Formula	Space group	System	Theory	Result
rhombohedral VPt$_{2}$Al$_{4}$	R$\bar{3}$m, No. 166	-	r2SCAN meta-GGA	total DOS at the Fermi energy calculated with SOC 0.36 per eV per atom; atomization energy per atom with SOC 5.10 eV per atom
BaHg3Sb	I4mm	121Sb Mössbauer spectrum	r2SCAN+rVV10	Sb IS vs. InSb -0.68 mm/s; Sb Mössbauer quadrupole coupling constant e²qQ -7.28 mm/s; EFG V$_{zz}$ (Sb) 16.6 ×10²¹ V/m²; asymmetry parameter of the electric field gradient at Sb 0.00
orthorhombic TlMn$_{2}$Cl$_{5}$	Cmcm, No. 63	-	r2SCAN+U+rVV10	E$_{f}$ -1.5 eV per atom
tetragonal Cu$_{2}$AlGeS$_{4}$	I$\bar{4}$2m, No. 121	-	r2SCAN meta-GGA	DOS at E$_{F}$ 0.32 per eV per atom
tetragonal Sr$_{2}$Cu$_{4}$InGe$_{3}$	P$\bar{4}$m2, No. 115	-	r2SCAN meta-GGA	germanium 4s occupation number per atom 1.6; occupied Ge 4s band centre relative to E$_{F}$ -8.47 eV; germanium 4p occupation number per atom 3.5; occupied Ge 4p band centre relative to E$_{F}$ -2.66 eV
orthorhombic Fe$_{2}$Al	Cmcm, No. 63	-	r2SCAN meta-GGA	bulk modulus B$_{0}$ 145 GPa
tetragonal Zn$_{2}$RhO$_{4}$	P4$_{1}$22, No. 91	-	r2SCAN meta-GGA	elastic modulus c$_{11}$ 263 GPa; elastic modulus c$_{12}$ 122 GPa; elastic modulus c$_{13}$ 147 GPa; elastic modulus c$_{33}$ 239 GPa; elastic modulus c$_{44}$ 68.2 GPa; elastic modulus c$_{66}$ 46.3 GPa
orthorhombic LaCu$_{4}$Si$_{2}$	Cmmm, No. 65	-	r2SCAN meta-GGA	silicon 3p occupation number per atom 3.2; occupied Si 3p band centre relative to E$_{F}$ -3.52 eV
Mn3FeB4	Pm	-	r2SCAN meta-GGA	site-projected magnetic moment of Fe 2.01 μB
orthorhombic BiAsS$_{3}$	Pnma, No. 62	-	r2SCAN + SOC	spin-splitting energy ΔE (VB) 0.00 meV; linear-in-k valence-band spin-splitting parameter 0.00 eV Å; energy separation of the spin-split conduction bands 0.00 meV; conduction-band spin-splitting coefficient α 0.00 eV Å
monoclinic InAlSnF$_{6}$	Cm, No. 8	-	r2SCAN+rVV10	computed E$_{g}$ 3.8 eV
tetragonal Zr$_{4}$RuPd	P4/mmm, No. 123	-	r2SCAN meta-GGA	bulk modulus B$_{0}$ 136 GPa
tetragonal Sc$_{2}$IO$_{6}$	P4$_{2}$/mnm, No. 136	-	r2SCAN meta-GGA	mean atoms-in-molecules (AIM) basin volume for Sc 8.5 Å^3; mean atoms-in-molecules (AIM) basin volume for I 10.7 Å^3; mean atoms-in-molecules (AIM) basin volume for O 13.6 Å^3
hexagonal Ca$_{2}$YGa$_{6}$	P6/mmm, No. 191	-	r2SCAN meta-GGA	average interband contribution to Im(ε) in the 800–2500 nm range 19
trigonal La$_{2}$PdPt$_{3}$Ga$_{2}$	P3m1, No. 156	-	r2SCAN meta-GGA	interband contribution to ε$_{2}$ at 0.5 eV 95; interband contribution to ε$_{2}$ at 0.75 eV 49; interband contribution to ε$_{2}$ at 1 eV 32; interband contribution to ε$_{2}$ at 1.25 eV 20; interband contribution to ε$_{2}$ at 1.5 eV 12; interband contribution to ε$_{2}$ at 2 eV 8.5
monoclinic FrKMnCl$_{4}$	P2$_{1}$/m, No. 11	-	r2SCAN+U+rVV10	mean atomic volume 31 A^3/atom